First-principles data

## one Co adatom on 0.25 ML C/Ir(111)
r2SCAN+rVV10 results
remark: not checked against measurements; the search for paths was incomplete; a lower route may have been missed; the added element's arrangement is assumed
lowest-barrier direction's hop activation energy: 1.379 eV

## a single Ag adatom on Al(100)
r2SCAN+rVV10 results
remark: this method missed its lab check on barriers
lowest-barrier direction's hop activation energy: 0.651 eV
surface exchange barrier: 0.497 eV

## Hf adatom on Mo(100)
RPBE results
remark: the same calculation in r2SCAN+rVV10 missed its lab check on barriers; probably depends on the cell's size
lowest-barrier direction's hop activation energy: 0.955 eV
surface exchange barrier: 1.484 eV

## isolated Co atom on a WSe2 monolayer under 1.5% in-plane biaxial tensile strain
rev-vdW-DF2 results
remark: the same calculation in r2SCAN+rVV10 missed its lab check on barriers; the adatom is metastable, as it's lower once it enters or rearranges the surface; it may sink or react before it hops
lowest-barrier direction's hop activation energy: 0.920 eV

## a single Ag adatom on Si(111), with one F on each top Si atom
PBEsol results
remark: the same calculation in r2SCAN+rVV10 missed its lab check on barriers; an idealized termination
lowest-barrier direction's hop activation energy: 0.241 eV

## a single W adatom on Ta(110) with Cu in a quarter of its top layer
r2SCAN+rVV10 results
remark: not checked against measurements; the added element's arrangement is assumed
lowest-barrier direction's hop activation energy: 1.485 eV
surface exchange barrier: 0.412 eV

## single Ti adatom on monolayer h-BN under 1.5% of biaxial tension
PBEsol results
remark: the same calculation in r2SCAN+rVV10 missed its lab check on barriers; a closer site of lower spin may have been missed
lowest-barrier direction's hop activation energy: 0.294 eV

## adsorbed Ti monomer on Ru(0001) stretched biaxially by 1.5%
r2SCAN+rVV10 results
remark: not checked against measurements
lowest-barrier direction's hop activation energy: 0.390 eV

## adsorbed Pb monomer on clean W2N(001) in the tetragonal β-Mo2N-type phase
RPBE results
remark: the same calculation in r2SCAN+rVV10 missed its lab check on barriers; the surface is metastable, as it has a lower form
lowest-barrier direction's hop activation energy: 0.922 eV

## Sb adatom on Mg(0001)
RPBE results
remark: the same calculation in r2SCAN+rVV10 missed its lab check on barriers
lowest-barrier direction's hop activation energy: 0.101 eV

## adsorbed Au monomer on compressively strained Cu(110) (1.5%, biaxial)
RPBE results
remark: not checked against measurements
lowest-barrier direction's hop activation energy: 0.347 eV
surface migration energy by the hopping mechanism, second easiest direction: 0.729 eV
surface exchange barrier: 0.292 eV

## Au adatom on Ag(100)
RPBE results
remark: the same calculation in r2SCAN+rVV10 missed its lab check on barriers
lowest-barrier direction's hop activation energy: 0.479 eV
surface exchange barrier: 0.457 eV